{"formula": "TaSiC2", "sg": "P6_3mc, No. 186", "xc": "DFT-PBEsol", "density of states within about 0.2 eV of the Fermi level [states/eV per atom]": 0.344}